Computed values

sodium bismuth sulfide NaBiS$_{2}$ (Fdd2, orthorhombic), (100) slab, film 6.1 angstroms in thickness | PET-OMAD-S (machine-learned potential) | surface energy per unit area: 0.69 J/m2
W6Mo (R-3), (11-20) surface, 17.9 Å film | MS2 (remark: doubtful: it includes the strain energy of another functional's geometry) | surface energy per unit area: 4.02 J/m2
Y2Cl3 (C2/m), (010) surface, 3.8 Å film | DFT-PBE | surface energy per unit area: 0.51 J/m2
zirconium titanium nitride ZrTiN (Pmn2$_{1}$, orthorhombic), (100) slab, film 7.9 angstroms in thickness | DFT-PBE | surface energy per unit area: 2.23 J/m2
chalcopyrite MgSiN$_{2}$(110) surface, film 6.5 angstroms in thickness | DFT-PBEsol | surface energy per unit area: 2.21 J/m2
FeSi-type OsSi(001) surface (P2$_{1}$3, cubic), film 11.9 angstroms in thickness | PW91 (remark: doubtful: it includes the strain energy of another functional's geometry) | surface energy per unit area: 2.61 J/m2
calcium aluminum carbide CaAl$_{2}$C$_{2}$ (P2/m, monoclinic), (110) slab, film 5.0 angstroms in thickness | RPBE (remark: doubtful: it includes the strain energy of another functional's geometry) | surface energy per unit area: 0.35 J/m2
copper oxide CuO (P4$_{2}$/mmc, tetragonal), (101) slab, film 7.6 angstroms in thickness | PBE+D3(BJ) (remark: doubtful: it includes the strain energy of another functional's geometry) | surface energy per unit area: 0.98 J/m2
ScGaN2 (P3m1), (11-20) surface, 5.1 Å film | SCAN (remark: doubtful: it includes the strain energy of another functional's geometry) | surface energy per unit area: 1.61 J/m2
ordered Zr$_{0.5}$Ti$_{0.5}$Si$_{2}$(110) surface (F222, orthorhombic), film 4.3 angstroms in thickness | PET-OMAD-S (machine-learned potential) | surface energy per unit area: 1.99 J/m2
BaCu intermetallic (P6$_{3}$/mmc, hexagonal), (10$\bar{1}$0) slab, film 11.7 angstroms in thickness | DFT (LDA) (remark: doubtful: it includes the strain energy of another functional's geometry) | surface energy per unit area: 0.90 J/m2
NiAl$_{5}$ intermetallic (P2/m, monoclinic), (001) slab, film 6.6 angstroms in thickness | DFT-PBEsol | surface energy per unit area: 1.02 J/m2
NbMo$_{2}$CN$_{2}$(11$\bar{2}$0) surface (P3m1, trigonal), film 4.4 angstroms in thickness | DFT-r2SCAN (remark: doubtful: it includes the strain energy of another functional's geometry) | surface energy per unit area: 2.92 J/m2
magnesium tin sulfide Mg$_{2}$SnS$_{3}$ (Immm, orthorhombic), (010) slab, film 13.7 angstroms in thickness | SevenNet-l3i5 (machine-learned potential) | surface energy per unit area: 0.15 J/m2
CsK (P4/mmm), (101) surface, 11.7 Å film | DFT-PBE (remark: doubtful: it includes the strain energy of another functional's geometry) | surface energy per unit area: 0.08 J/m2
GeZrO$_{4}$(100) surface (Cmmm, orthorhombic), film 9.8 angstroms in thickness | DFT-PBEsol | surface energy per unit area: 1.00 J/m2